formula, case, theory, remark, In 3d core-level shift (CLS) from the mean In binding energy in the pristine film [eV]
low-density a-InGaZnO4 model with ρ = 4.75 g·cm⁻³, "In atom (neighbours O at 2.06, 2.08 and 2.14 Å; H at 1.71 Å; nearest metal Zn at 3.16 Å; 1.71 Å from the defect) at interstitial H (charge -1; as H on metal; nearest metals In at 1.7 Å, Zn at 2.8 Å, Ga at 3.6 Å and Ga at 3.8 Å)", r2SCAN ΔSCF, "not checked against measurements; a learned potential made the glass; usually not the lowest form at this charge; without the cell's charged background, about 0.2 eV higher per unit of positive charge", -0.25